First-principles data

Formula & Case & Functional & Remark & Core-level O 1s binding energy (from the vacuum level of the adsorbate-free surface, calibrated to one measured line) [eV] & Core-level O 1s binding-energy shift (relative to the substrate's own line) [eV] \\
\hline
amorphous InGaZnO4 with 6.9 OH per nm² & surface O atom (bonded to Ga and In, and to Hf of the adsorbate; 0.3 Å below the adsorbate-free surface's top heavy atom) beside the adsorbed product of the step O-Hf(NEtMe)3* + H2O → O-Hf(NEtMe)2(OH)* + HNEtMe (earlier: Hf(NEtMe)4 binds at O-H and loses NEtMe as HNEtMe), coverage 0.86 per nm² & HSE06 ΔSCF on r²SCAN+rVV10 geometries & its lab check passed, but had no case like this; one small patch, and a learned potential made the glass; the surface is metastable, as it has a lower form; the product may have lower forms & 534.95 & 0.41 \\